Calculated properties

* VTaGe4 (C2/m): optB88-vdW (remark: doubtful: it includes the strain energy of another functional's geometry) ΔH<sub>f</sub> -0.06 eV/atom
* Na<sub>2</sub>AuCuSe<sub>2</sub> (C2/m, no. 12): GGA-PBEsol ΔH<sub>f</sub> -0.51 eV/atom